Simulation summary

| formula | space group | system | functional | remark | highest zone-center phonon [cm⁻¹] |
|---|---|---|---|---|---|
| ZrPdAg | P4/nmm, #129 | - | MACE-MPA-0 (machine-learned potential) | without LO-TO splitting | 205 |
| ZrRuNiZn | Pmmm, #47 | - | optPBE-vdW | without LO-TO splitting | 230 |
| rock-salt MgSe | Fm-3m | +3.6% shear strain between [110] and [001] | r²SCAN | without LO-TO splitting | 184 |
| NbNiGe | P63mc, #186 | - | PET-OMat-S (machine-learned potential) | without LO-TO splitting | 261 |
| L12 TaCo3 | Pm-3m | +1.6% biaxial strain in the (111) plane | PBEsol | without LO-TO splitting | 264 |
| BaPtSeO6 | P312, #149 | lattice parameters set to BaPtTeO6 values | r²SCAN+D3(BJ) | without LO-TO splitting | 674 |
| ordered Mg0.25Zn0.75Se0.5Te0.5 | Pm, #6 | - | r²SCAN | without LO-TO splitting | 281 |
| MgSc3Ru2 | P4/mmm, #123 | - | PBEsol | without LO-TO splitting | 309 |
| Cd2ScPd2 | C2/m | - | HSE12 | without LO-TO splitting | 217 |
| ordered SrZn0.5Cd1.5GaSi | C2, #5 | - | PBEsol | without LO-TO splitting | 327 |
| TiPtCu4 | F-43m, #216 | under +4.5% shear between [110] and [001] | r²SCAN | without LO-TO splitting | 390 |
| NiZrF6 | Fm-3m, #225 | (001) in-plane biaxial strain of +1.5% | PBEsol | without LO-TO splitting | 637 |
| LuScIn2N4 | Cmmm | - | MACE-MPA-0 (machine-learned potential) | without LO-TO splitting | 558 |
| Ga6PAs4Sb | P3m1, #156 | - | r²SCAN | without LO-TO splitting | 355 |
| ordered Zn0.5Cd0.5Se | P-4m2, #115 | - | r²SCAN | without LO-TO splitting | 218 |
| MoTiSiGe3 | C2, #5 | - | PBEsol | without LO-TO splitting | 344 |
| AlPS4 | I-4, #82 | - | r²SCAN | without LO-TO splitting | 546 |
| BaGeAs2O8 | C2/m, #12 | (001) in-plane biaxial strain of +0.5% | HSE06 | without LO-TO splitting | 958 |
| KYO2 | P63/mmc, #194 | - | r²SCAN | without LO-TO splitting | 520 |
| Ir2RhAl3 | Cmmm, #65 | (001) in-plane biaxial strain of +2% | PBEsol | without LO-TO splitting | 348 |
| Zn2SiO4 | P-3m1, #164 | - | PBEsol | without LO-TO splitting | 911 |
| CsAgF5 | C2/m, #12 | lattice parameters set to FrAgF5 values | r²SCAN | without LO-TO splitting | 601 |
| PdSnSe4 | C2/m, #12 | - | HSE06+D3(BJ) | without LO-TO splitting | 265 |
| CaSc2Pt3 | P4/mmm | - | MACE-MPA-0 (machine-learned potential) | without LO-TO splitting | 240 |